Simulation summary

Ge3Hf3N8 (R3) by DFT (PBEsol) -> atomic volume 13 Å3/atom
Hf2O8TaZr (Amm2) by DFT (PBEsol) -> formation energy -3.2 eV/atom
TiNiSn (F-43m), on the lattice of HfNiSn by DFT (PBEsol) -> wavenumber of the lowest-lying optical phonon at the Brillouin zone centre (negative if imaginary) 194.6 cm⁻¹
thallium(I) pertechnetate (TlTcO4) (I4_1/a) by DFT-LDA -> compression modulus 40 GPa
lithium zirconium nitride (Li2ZrN2) (P-3m1) by DFT (PBE) -> C33 191.3 GPa, C44 103.8 GPa, isotropic Poisson ratio (VRH) 0.165, polycrystalline P-wave velocity 8.095 km/s, polycrystalline transverse sound velocity 5.126 km/s, Θ_D (elastic) 773.4 K
As2GaIn2P (P-4m2), biaxial ε_∥ = +2%, (001) plane by PBE+D3(BJ) (remark: doubtful: the gap is so narrow that the bands may be crossed or inverted) -> calculated smallest direct gap 0.084 eV
bismuth disulfide (BiS2) (C2/m), biaxial ε_∥ = +2%, (001) plane by PBE+D3(BJ) -> atomic volume 24 Å3/atom
AuCK5S (R3m) by SevenNet-0 (machine-learned potential) -> wavenumber of the lowest-lying optical phonon at the Brillouin zone centre (negative if imaginary) 34.33 cm⁻¹
AlBP2 (Cm) by DFT (PBE) -> d_avg (P site to first-shell neighbours) 1.904 Å
GdGe2Pt (Immm) by PBE+U -> unit cell dimension a 4.399 Å, b lattice parameter 8.808 Å, c 16.52 Å
wurtzite magnesium selenide by r2SCAN meta-GGA -> formation energy -1.5 eV/atom [experimental value: MgSe (phase not stated): formation enthalpy = -272.9 kJ/mol, or -1.414 eV/atom]
O8TiV2Zr (C222), uniaxial strain ε = -1% along [100] by DFT (PBEsol) -> total magnetic moment per atom 0.2 Bohr magnetons per atom